Crystal; Symmetry; Case; Functional; Remark; Substitution energy [eV]
HfZr₂MoN₄; P3m1; niobium dopant on a hafnium site (Nb_{Hf}), 1 in 4; r²SCAN; -; 0.85
scheelite-type BaMoO4; I41/a; Ge substituting for O, 1 in 16; LDA; doubtful: it includes the strain energy of another functional's geometry; 7.31
Mg₃Nb₆O₁₁; P3̄m1; tantalum dopant on a niobium site (Ta_{Nb}), 1 in 12; GGA-PBEsol; -; -0.01
Cd2ZnSSe2; Cmc21; Ga substituting for Zn, 1 in 6; MACE-MPA-0 (machine-learned potential); -; 0.55
Zr₃Ni₄Bi₂Sb₂; Fmm2; niobium dopant on a zirconium site (Nb_{Zr}) (site 2 of 2), 1 in 9; GGA-PBEsol; -; 1.63
Sn₂BiTaO₆; R3; gallium dopant on a tin site (Ga_{Sn}) (site 2 of 2), 1 in 8; r²SCAN; doubtful: it includes the strain energy of another functional's geometry; 0.64
Zr3Au2Al; Fd-3m; Li substituting for Au, 1 in 8; PET-OMat-S (machine-learned potential); -; 0.97
Bi3InS6; Cm; Se substituting for S (site 3 of 6), 1 in 18; r²SCAN; doubtful: it includes the strain energy of another functional's geometry; -0.01
Ti₂Ir₆B; Fm3̄m; scandium dopant on a titanium site (Sc_{Ti}), 1 in 8; GGA-PBEsol; -; -0.50
cadmium tin diphosphide chalcopyrite; -; gold dopant on a cadmium site (Au_{Cd}), 1 in 8; HSE; -; 1.40
TaSn₄S₆Se₄; P3m1; bismuth dopant on a tin site (Bi_{Sn}) (site 2 of 4), 1 in 12; rev-vdW-DF2; doubtful: it includes the strain energy of another functional's geometry; 0.88
TaNi4Cu; F-43m; Fe substituting for Ni, 1 in 16; r2SCAN+rVV10; doubtful: it includes the strain energy of another functional's geometry; 0.57
CrPd₃Au₂; P2/m; silver dopant on a palladium site (Ag_{Pd}) (next to 6 Au, 2 Cr and 4 Pd), 1 in 12; HSE; -; 0.22
Ga2SeTe2; Cc; Cl substituting for Se, 1 in 6; HSE; doubtful: it includes the strain energy of another functional's geometry; 0.40
Ca₂NI; P6₃/mmc; lanthanum dopant on a calcium site (La_{Ca}), 1 in 16; GGA-PBEsol; -; 0.26
discandium carbide; P3̄m1; niobium dopant on a scandium site (Nb_{Sc}), 1 in 18; PET-OMAD-S (machine-learned potential); -; -0.03
epsilon-Fe₅Al₈; -; cobalt dopant on an aluminum site (Co_{Al}) (11-fold site), 1 in 16; r²SCAN; -; -0.12
YRh₆Si₄; P6̄m2; iron dopant on a rhodium site (Fe_{Rh}) (4-fold site), 1 in 18; GGA-PBEsol; -; 1.28
CdGaSbTe; R3m; tin dopant on a gallium site (Sn_{Ga}), 1 in 7; SCAN; doubtful: it includes the strain energy of another functional's geometry; 0.83
Sc3InAl2N6; Pmmm; Sn substituting for Al, 1 in 8; r2SCAN+SOC; doubtful: it includes the strain energy of another functional's geometry; 3.86
NbMo4Pt2Cu; P-4m2; Pd substituting for Cu, 1 in 4; r²SCAN; -; -0.37
ZrTiMo₂Si₄; Pmm2; tantalum dopant on a zirconium site (Ta_{Zr}), 1 in 4; r²SCAN; -; 0.12
CdSe; Fm-3m; Sr substituting for Cd, 1 in 16; PET-MAD-S 1.6 (machine-learned potential); -; -3.19
monoclinic Pb₂CoTeO₆; C2/m; nickel dopant on a cobalt site (Ni_{Co}), 1 in 4; GGA-PBEsol; -; 0.00
UAsTe; P4/nmm; phosphorus dopant on a tellurium site (P_{Te}), 1 in 8; GGA-PBEsol; -; 0.09
HfTi₄Mo₃Si₈; Pmm2; carbon dopant on a silicon site (C_{Si}) (site 2 of 4), 1 in 16; GGA-PBEsol; -; 1.54
Pt₂AuZn₇; P3m1; cobalt dopant on a platinum site (Co_{Pt}) (8-fold site), 1 in 6; HSE; doubtful; 3.30
MgRh₂Zn₃Si₂; P3m1; arsenic dopant on a silicon site (As_{Si}) (site 1 of 2), 1 in 8; r²SCAN; -; 0.53
dicalcium stannate; Pbam; molybdenum dopant on a calcium site (Mo_{Ca}), 1 in 8; GGA-PBEsol; -; 6.26
Zr₃Zn₄Se; I4/mcm; indium dopant on a zinc site (In_{Zn}), 1 in 16; r²SCAN; -; 0.34
L12 TaCo₃; -; magnesium dopant on a tantalum site (Mg_{Ta}), 1 in 8; r²SCAN; -; 2.28
CuPt-ordered InP₀.₅As₀.₅; R3m; magnesium dopant on an indium site (Mg_{In}) (next to 3 As and 1 P), 1 in 14; MACE-MPA-0 (machine-learned potential); -; -0.54